DFT results

GGA-PBEsol gives TiO2 (space group Fd-3m) (-1.5% biaxial strain in the (110) plane) a conduction-band effective mass of 0.92 m₀. Measurements on unstrained TiO2 (anatase, I41/amd) find an electron mass of 1 m_e (approximate).
GGA-PBE gives tetragonal Pb$_{5}$Cl$_{2}$Br$_{8}$ (space group P4/n) a conduction-band effective mass of 0.96 m₀.
PBE+D3(BJ) predicts that Ga4TeSe3 (space group P2/m) (remark: doubtful) has a conduction-band effective mass of 0.13 m₀.
r²SCAN+D3(BJ) gives trigonal W$_{4}$S$_{3}$Se$_{5}$ (space group P3m1) a conduction-band effective mass of 0.41 m₀.
GGA-PBEsol predicts that cubic YGe$_{2}$TaO$_{6}$ (space group Fm$\bar{3}$m) has a conduction-band effective mass of 0.28 m₀.
GGA-PBEsol gives Ba2HfTiO6 (space group Fm-3m) a conduction-band effective mass of 0.61 m₀.
GGA-PBE predicts that LiGaS2 (space group P3m1) has a conduction-band effective mass of 0.19 m₀.
r²SCAN gives rhombohedral FeBi$_{2}$LaO$_{6}$ (space group R3) (pressure: 10 GPa) (remark: doubtful) a conduction-band effective mass of 4.04 m₀.
GGA-PBEsol gives orthorhombic Nb$_{2}$TaK$_{3}$O$_{9}$ (space group Amm2) a conduction-band effective mass of 0.44 m₀.
DFT-LDA predicts that monoclinic Br$_{2}$Cl$_{3}$F$_{3}$ (space group Cm) (under uniaxial strain of -3.6% in the [010] direction, other dimensions fixed) (remark: doubtful: it relaxed to a cell whose proportions differ from the given one's by over 8%) has a conduction-band effective mass of 0.91 m₀.
mBJ gives Pb3ZrSn2O9 (space group Pmm2) a conduction-band effective mass of 0.42 m₀.
GGA-PBE gives trigonal Zn$_{5}$Mg$_{3}$O$_{8}$ (space group P3m1) (uniaxial strain ∥ [1$\bar{1}$00]: +1%) a conduction-band effective mass of 0.25 m₀.
GGA-PBEsol predicts that monoclinic ZnMg$_{6}$O$_{7}$ (space group C2/m) has a conduction-band effective mass of 0.34 m₀.
GGA-PBEsol gives tetragonal GaBP$_{2}$ (space group P$\bar{4}$m2) (remark: doubtful: the gap is so narrow that the bands may be inverted) a conduction-band effective mass of 0.25 m₀.
DFT-LDA gives tetragonal GeSiC$_{2}$ (space group P$\bar{4}$m2) (ε$_{biax}$ = -2.25% in the (001) plane, all other strains zero) a conduction-band effective mass of 0.30 m₀.
GGA-PBE gives spinel Ga$_{2}$CoO$_{4}$ a conduction-band effective mass of 0.34 m₀.